Calculated properties

## Cu2FeF6 (space group P-1)
r2SCAN+U results
net moment: 0.44 μB per atom

## Sr2Zn2SiN4 (space group P2_1/c)
r2SCAN meta-GGA results
net moment: 0.00 μB per atom

## Ca3ScAlSb4 (space group P21)
r2SCAN meta-GGA results
net moment: 0.00 μB per atom

## LiAlTiO4 (space group Imma)
r2SCAN meta-GGA results
net moment: 0.00 μB per atom

## Fe7Ga4Al4 (space group P-43m)
DFT (PBEsol) results
net moment: 0.26 μB per atom

## WOI2 (space group Cmce)
r2SCAN+rVV10 results
net moment: 0.00 μB per atom

## CaSc2Ni (space group P4/nmm)
r2SCAN meta-GGA results
remark: the magnetic order is undecided
net moment: 0.03 μB per atom

## PdSi6 (space group C2/m)
r2SCAN meta-GGA results
net moment: 0.00 μB per atom

## YSnRuO6 (space group P-31c)
r2SCAN meta-GGA results
net moment: 0.00 μB per atom

## RbBaLuTeO6 (space group F-43m)
r2SCAN meta-GGA results
net moment: 0.00 μB per atom

## Bi2GeSe5 (space group P2_1/m)
r2SCAN+rVV10 results
net moment: 0.00 μB per atom

## RhAs4 (space group C2/m)
r2SCAN+rVV10 results
net moment: 0.00 μB per atom